First-principles data

Task: estimate the r2SCAN on r2SCAN+rVV10 geometries result for a free-standing (110) film of 6 cation layers cut from rutile (P42/mnm) GeO2 (2×1 cell, bare, doped with 2 La for Ge and 1 O vacancy per 36 Å² cell, dopants in the second cation layer) (remark: the same calculation in r2SCAN+rVV10 missed its lab check).
Answer: segregation energy from the film's middle (negative if favorable) -0.050 eV per La

Q: What does r2SCAN+rVV10 give for a freestanding (111)-oriented HfO2 thin film 6 cation layers thick, cut from the ferroelectric orthorhombic Pca2_1 phase (polar axis c, with 1 × (OH⁻ added on the positive face and H⁺ added on the negative face), doped with 2 La for Hf and 1 O vacancy per 45 Å² cell, dopants in the outermost cation layer at the polarization's negative face) (remark: this method missed its lab check; includes a lasting rearrangement of the host)?
A: The segregation energy from the film's middle (negative if favorable) is -1.157 eV per La.